DFT results

| Compound | Space group | System | Theory | Principal component of A(¹⁴N) with the smallest absolute value [MHz] | ¹⁴N HFC principal value A_ii (second largest in magnitude) [MHz] | Largest-magnitude principal value of the ¹⁴N hyperfine tensor [MHz] | Core-polarization correction to the ¹⁴N Fermi-contact hyperfine coupling [MHz] |
|---|---|---|---|---|---|---|---|
| β-Si3N4 | P63/m | interstitial Rh, charge 0, spin 1/2, about C1 symmetry, nucleus: N with 3 Si at 1.75 to 1.76 Å and 1 Rh at 2.41 Å, 2.41 Å from the atom with the most spin | hybrid DFT (HSE06) | 14.1 | 14.3 | 23.9 | -2.69 |
| AlN (aluminum nitride) | - | nearest-neighbor Ti_Al–Ge_Al pair, charge -1, spin 1/2, about Cs symmetry, nucleus: N with 3 Al at 1.86 to 1.88 Å and 1 Ti at 2.06 Å, 2.06 Å from the atom with the most spin, mean of 2 alike | hybrid DFT (HSE06) | 0.54 | -2.46 | -2.88 | -0.37 |
| GaN (gallium nitride) | - | nearest-neighbor N_i–Fe_Ga pair, charge 0, spin 2, about Cs symmetry, nucleus: N with 3 Ga at 1.92 to 1.95 Å and 1 Fe at 1.99 Å, 1.99 Å from the atom with the most spin, mean of 2 alike | hybrid DFT (HSE06) | 4.02 | 4.64 | 7.16 | -1.26 |
| sinoite (Si2N2O) | - | nearest-neighbor Al_Si–Al_Si pair, charge -1, spin 1/2, about C1 symmetry, nucleus: N with 2 Si at 1.68 to 1.70 Å and 1 Al at 1.82 Å, 2.85 Å from the atom with the most spin | hybrid DFT (HSE06) | 3.97 | 4.11 | 10.0 | -1.80 |
| cubic BN | - | Co_B, charge -1, spin 3/2, about Td symmetry, nucleus: N with 3 B at 1.50 Å and 1 Co at 1.82 Å, 1.82 Å from the atom with the most spin, mean of 4 alike | hybrid DFT (HSE06) | 0.14 | 0.14 | 4.92 | -1.50 |